Simulation summary

spinel CdCr2S4 (Fd-3m), neutral S vacancy (VS), supercell of 28 atoms; PBE; theoretical widest gap near the Fermi level 0.619 eV; theoretical gap between filled and empty levels 0.619 eV [measured: undoped CdCr2S4 (spinel, Fd-3m): optical gap 1.6 eV (300 K, approximate)]